Calculated properties

## Pb4CaTe4Se [I4/m]
HSE06 hybrid DFT results
enthalpy of mixing ΔH_mix from the I4/m end members CaPb4Te5 and CaPb4Se5: 9.925 meV per atom